Calculated properties

Task: estimate the LDA result for the neutral oxygen interstitial in ordered Hf₀.₂₅Ti₀.₇₅N (Pm3̄m) (periodic cell with 32 atoms).
Answer: N(E) within ~0.4 eV of EF 0.414 states/eV per atom

Task: estimate the PBEsol result for B substituting for C in Ge3C (P-4m2) (1 in 8).
Answer: unit cell dimension a 3.601 angstrom, length of lattice vector c 10.47 angstrom, average distance from the impurity site to the 4 nearest atoms 2.110 angstrom and change in average atomic volume 0.638 %